half-Heusler YPdSb by DFT (r2SCAN) → heat of formation -1.26 eV/atom
Sr₂CdO₃ (space group Immm) by DFT (r2SCAN) → heat of formation -2.39 eV/atom
CaBePH (space group P3m1) by DFT (r2SCAN) → heat of formation -0.89 eV/atom
In3PAsSb (space group Cm) by r²SCAN+rVV10 (remark: doubtful: it includes the strain energy of another functional's geometry) → heat of formation -0.28 eV/atom